{"formula": "amorphous SiO2 surface with an OH density of 4.1 nm⁻²", "case": "reaction [C2H3O2]* + Ru(dmbd)(CO)3 → [C2H3O2]Ru(dmbd)(CO)2* + CO (Ru(dmbd)(CO)3 = tricarbonyl(2,3-dimethylbutadiene)ruthenium) at a full inhibitor layer of acetic acid (bound by AcOH + OH* → C2H3O2* + H2O; 3.4 per nm²), 1.45 nm² surface unit cell", "xc": "optB88-vdW//r2SCAN+rVV10", "remark": "not checked against measurements; one patch of a glass that a learned potential made; the slab has a lower form", "energy of the adsorbed products relative to the separated reactants [eV]": 0.28, "overall reaction energy, separated reactants to separated products [eV]": 0.54}
{"formula": "Si2N2O", "sg": "Cmc21", "case": "vacancy of N, charge +2, spin 1/2, about C1 symmetry, nucleus: Si with 1 O at 1.59 Å and 2 N at 1.69 to 1.70 Å, with the most spin", "xc": "r2SCAN on HSE06 geometries", "remark": "this charge is never the stable one; the isotropic part lacks core polarization", "Si-29 contact hyperfine constant [MHz]": -269, "b(²⁹Si) (A∥ = a + 2b) [MHz]": -28.6}
{"formula": "amorphous InGaZnO4", "case": "O atom (bonded to 2 In, 1 Ga and 1 Zn; 3.75 Å from the defect) at an O vacancy (charge +2; the missing O was bonded to 1 In, 1 Ga and 1 Zn; nearest metals In at 2.1 Å, Ga at 2.3 Å, Zn at 2.4 Å, In at 3.0 Å and In at 3.4 Å)", "xc": "r2SCAN", "remark": "such values missed their lab check; a learned potential made the glass", "¹⁷O C_Q [MHz]": -1.92, "EFG asymmetry parameter η": 0.38}
{"formula": "isolated neutral B–Pd atom pair", "case": "lowest-energy spin-unrestricted solution found", "xc": "scalar-relativistic r2SCAN", "total spin squared ⟨S²⟩ at an interatomic distance of 0.125 Å": 3.75, "total spin squared ⟨S²⟩ at an interatomic distance of 0.15 Å": 3.75, "total spin squared ⟨S²⟩ at an interatomic distance of 0.2 Å": 0.76, "total spin squared ⟨S²⟩ at an interatomic distance of 0.25 Å": 0.76, "total spin squared ⟨S²⟩ at an interatomic distance of 0.3 Å": 0.76, "total spin squared ⟨S²⟩ at an interatomic distance of 0.35 Å": 0.77}